Compound & Case & Functional & Remark & Result \\
\hline
cluster of 2 Ti atoms on TiN(111) where the next N layer is replaced in full by O & adsorbed without reacting with the surface & RPBE & the same calculation in r2SCAN+rVV10 missed its lab check; an idealized termination & energy of the heaped or upright form less the flat-lying form 2.63 eV \\
bare monoclinic HfO2(-111) & B atom (bonded to 4 H and B; one of 2 alike) of intact adsorbed B2H6, coverage 0.76 per nm² & r²SCAN+rVV10 & at best metastable, as a reacted form is lower & d$_{min}$(B–H) 1.19 Å; maximum B–H bond length 1.33 Å; bonded B–B distance 1.72 Å; vertical distance above the highest heavy atom of the adsorbate-free surface 1.9 Å \\